{"compound": "polar o-ZrO₂ with 6.25% of the cations replaced by Al, placed by filling adjacent cation planes normal to its b axis in turn, and 1.56% of the O sites vacant for compensation", "system": "Zr₃₀Al₂O₆₃ cell relaxed to zero stress, spatially uniform P reversal passing through the tetragonal configuration", "method": "r2SCAN+rVV10", "volume per cation site (TS) [Å^3]": 33.77, "calculated bandgap (at the transition state) [eV]": 4.27}